DFT results

1. NbPbS2 in P63/mmc: DFT-LDA volume per atom 21 A^3/atom